Simulation summary

Compound, Symmetry, Theory, m_e* [mₑ]
Sr4GeS5, "I4/mmm, tetragonal", WC, 0.23
KScTe2, "P6_3/mmc, hexagonal", DFT-LDA, 0.54